Simulation summary

* CaAl3C2N (space group P63/mmc), (10-11) surface: r2SCAN (remark: may be polar) surface energy per unit area 1.72 J/m²
* (021)-oriented Ga16NiO40Sn7 surface (space group Pmm2), no spin: r2SCAN (remark: may be polar) surface energy per unit area 1.05 J/m²
* (112)-oriented F8S surface (space group C2/c): r²SCAN+rVV10 surface energy per unit area 0.09 J/m²
* Hg10GeTcSe4S8 (space group P1), (010) surface: r²SCAN+rVV10 (remark: may be polar) surface energy per unit area 0.24 J/m²
* (311)-oriented FeRu2Sn surface (space group Fm-3m): r2SCAN surface energy per unit area 2.35 J/m²
* (0001)-oriented CsLuO2 surface (space group P63/mmc): r2SCAN (remark: may be polar) surface energy per unit area 1.82 J/m²
* (310)-oriented Ga2Te3 surface (space group C2221): r²SCAN+rVV10 surface energy per unit area 0.40 J/m²
* (101)-oriented BPt3 surface (space group P2221): r2SCAN surface energy per unit area 1.74 J/m²